vdW-DF-cx predicts that a (010) slab of orthorhombic Hf3Pt2PdZnIn2 (space group Amm2) (d_slab = 6.4 Å) has a WF of 4.04 eV.
r2SCAN+rVV10 predicts that monoclinic Hf2ZrNiPd3As4 (space group Cm) has an orientationally averaged effective hole mass (harmonic average) of 0.354 m0 and a ΔE_mix vs. I-42m Hf2ZrNi4As4 and I-42m Hf2ZrPd4As4 of 1.642 meV/atom.
MACE-MPA-0 (machine-learned potential) predicts that a (110) slab of cubic TiCoNiGa (space group F-43m) (d_slab = 4.1 Å) has an E_surf of 1.69 J/m2.
HSE predicts that substitutional Cd (site 1 of 2) in hexagonal Hg (mercury) (space group P63/mmc) (x_Cd = 25%) has a theoretical ε(lowest unoccupied) − ε(highest occupied) of 0.000 eV.
SevenNet-0+D3(BJ) (machine-learned potential) predicts that an As atom occupying a B lattice site in zinc-blende boron nitride (1 out of 27) has a substitutional energy of 5.33 eV.
r²SCAN gives Ga substituting for Al (next to 6 Ag, 7 Al and 1 Y) in YAg5Al7 (space group C2) (1 in 14) a DOS near E_F (about ±0.4 eV) of 0.241 states/eV per atom.
GGA-PBEsol gives monoclinic InGa2As2Sb (space group Cm) an enthalpy of formation of -0.20 eV atom⁻¹.
PBEsol+DMFT gives cubic Fe2AlSi (space group Pm-3m) a largest persistent d-electron local moment in the paramagnet of 0.190 μB and a max. instantaneous d moment of 1.589 μB.